Calculated properties

Formula, Symmetry, Functional, Electron-electron repulsion parameter μ
Ti6Si2B, P-62m, a calculation of the electrons' pair interaction (RPA screening on LDA's bands), 0.23
hexagonal HfPRu, -, a calculation of the electrons' pair interaction (RPA screening on LDA's bands), 0.38
LuS, P-6m2, a calculation of the electrons' pair interaction (RPA screening on LDA's bands), 0.56
ordered Sn₃Sb₀.₅As₃.₅, "R-3, #148", a calculation of the electrons' pair interaction (RPA screening on LDA's bands), 0.17